First-principles data

| crystal | space group | functional | remark | hole mass (harmonic mean over directions) [m_e] |
|---|---|---|---|---|
| ordered Ga0.6Al0.4P0.4Sb0.6 | R3m | SCAN+rVV10 | - | 0.129 |
| In2C3N6 | C2/m | optB88-vdW | doubtful | 2.725 |
| IrTaSi | F-43m | TPSS | - | 0.696 |
| Ca2AsCl | P4/mmm | MS0 | - | 0.245 |
| Nb2InScO8 | P2 | mBJ | doubtful | 2.886 |
| ScAuFr2Br2Cl4 | I4/mmm | AM05 | - | 0.924 |
| In2S2BrI | Pmm2 | r2SCAN+rVV10 | doubtful | 0.603 |
| Al6Os2FeTi2Hf | Imm2 | HISS | doubtful | 0.527 |